Within r2SCAN+rVV10, the neutral S vacancy (V_S) in SnAg2Se2S [Cmc21, no. 36] (S-rich) is found to have a unrelaxed formation energy of 2.71 eV and a change of net moment of 0.0 μB. Interstitial H (H_i) in Rb3GePSe7 [P-1, no. 2] was studied in r2SCAN+rVV10 with HSE06 band edges (remark: further charges may be stable), where its transition level above valence band (+1/-1) equals 1.22 eV and its transition level below conduction band (+1/-1) equals 1.28 eV. Within CCSD(T) embedded in RPA+, interstitial Ni (Ni_i) diffusion in α-quartz GeO2 (charge state +1, unpaired electrons: 1) (remark: The program warned of embedding_open_shell_cut; this method missed its lab check) is found to have a migration barrier (along [0 0 1]) of 0.26 eV. InSb3S6 (100) [P21/m, no. 11] (top layer S, then Sb, from the bulk band edges) was studied in hybrid DFT (HSE06), where its electron affinity equals 3.75 eV.